{"formula": "monoclinic ordered Zr0.5Ti0.5O2", "sg": "P2/c, #13", "case": "H(i) defect", "xc": "HSE06", "E(+1/0) - E_VBM [eV]": 4.03, "E_CBM - E(+1/0) [eV]": 0.71, "E(0/-1) - E_VBM [eV]": 4.24, "E_CBM - E(0/-1) [eV]": 0.51}
{"formula": "tetragonal HoFe4Al8(110) surface", "sg": "I4/mmm, #139", "case": "terminated by 2 Al over 2 Al and 2 Fe", "xc": "r2SCAN", "vacuum work function [eV]": 4.05}
{"formula": "orthorhombic CaTa2O6", "sg": "Pnma, #62", "case": "calcium interstitial migration, ion charge: 2, path: the easiest that leads in all three directions", "xc": "r²SCAN on a learned potential's paths", "3D migration barrier [eV]": 4.69}
{"formula": "hexagonal MoS2", "sg": "P63/mmc, #194", "case": "V(Mo) defect", "xc": "r²SCAN+rVV10 with HSE06 band edges", "remark": "The perfect crystal gains by a distortion that a defect or a carrier set off in another calculation, so it is probably unstable at 0 K, and these numbers are for the undistorted form", "E(0/-1) - E_VBM [eV]": 0.76, "E_CBM - E(0/-1) [eV]": 0.99, "E(-1/-2) - E_VBM [eV]": 1.27, "E_CBM - E(-1/-2) [eV]": 0.47, "E(-2/-4) - E_VBM [eV]": 1.30, "E_CBM - E(-2/-4) [eV]": 0.45}
{"formula": "tetragonal BaPt2S3", "sg": "P41212, #92", "case": "La(Ba) defect", "xc": "r²SCAN with HSE06 band edges", "E(+1/0) - E_VBM [eV]": 2.02, "E_CBM - E(+1/0) [eV]": 0.05}
{"formula": "triclinic GdAl22O34(001) surface", "sg": "P-1, #2", "case": "terminated by GdO2 over 2 Al, from the bulk band edges", "xc": "HSE06", "electron affinity [eV]": 1.76}
{"formula": "monoclinic CrNbTe5", "sg": "P21/m, #11", "xc": "r²SCAN+rVV10", "energy of exfoliation [meV Å⁻²]": 24.5, "energy per atom required to isolate a layer from the bulk [meV atom⁻¹]": 75, "monolayer work function [eV]": 4.48, "layer thickness between outermost atomic planes [Å]": 8.40, "basal spacing of the crystal [Å]": 9.02}
{"formula": "rhombohedral InBr3", "sg": "R-3, #148", "case": "V(Br) defect", "xc": "DD-RSH-CAM", "remark": "further charges may be stable", "E(+1/-1) - E_VBM [eV]": 3.69, "E_CBM - E(+1/-1) [eV]": 1.40}
{"formula": "Sr0.083Ca0.917Ta2O6", "sg": "Pnma, #62", "case": "random mixed crystal", "xc": "HSE06", "calculated E_g^SOC [eV]": 5.10, "calculated band gap bowing parameter [eV]": 0.04}
{"formula": "BaSnS2", "sg": "P21/c", "xc": "r²SCAN+rVV10", "calculated direct gap E_g,dir with spin-orbit coupling included [eV]": 2.15, "measured": "band gap = 2.4 eV (monoclinic)"}
{"formula": "orthorhombic Th3Tl5(110) surface", "sg": "Cmcm, #63", "case": "terminated by Tl over Tl", "xc": "r2SCAN", "vacuum work function [eV]": 3.98}
{"formula": "β-Si3N4", "case": "C(N)–C(N) center", "xc": "HSE06", "E(0/-2) - E_VBM [eV]": 3.39, "E_CBM - E(0/-2) [eV]": 2.38}
{"formula": "monoclinic HfO2", "sg": "P21/c, #14", "case": "S(O)–N(i) center", "xc": "HSE06", "remark": "S_O–N_i(+8) may not be converged; S_O–N_i can rearrange into a lower defect; S_O(+8) may not be converged; N_i can rearrange into a lower defect; a level of S_O–N_i may be missing", "E_b (isolated defects minus complex) for Fermi level at the host's own trapped hole's level [eV]": -3.27}
{"formula": "CaGa2As2O7", "sg": "R32", "case": "(0001) surface, ending in half a plane of Ca over 3 O", "xc": "r2SCAN", "surface energy σ [J m⁻²]": 0.78}
{"formula": "tetragonal Ti2Pt2AlSb(001) surface", "sg": "I-42d, #122", "case": "terminated by 2 Pt over Ti2AlSb, from the bulk band edges", "xc": "r2SCAN", "electron affinity [eV]": 4.13}
{"formula": "tetragonal ordered BeTe0.75Se0.25", "sg": "P-4m2, #115", "case": "V(Te) defect, Wyckoff position 2f (0.5, 0.5, 0.26), growth conditions most favorable for the defect", "xc": "r²SCAN with HSE06 band edges", "remark": "further charges may be stable", "charge-state +2 formation energy (E_F at the VB maximum) [eV]": 1.10, "charge-state +1 formation energy (E_F at the VB maximum) [eV]": 2.33, "charge-state 0 formation energy (E_F at the VB maximum) [eV]": 3.70}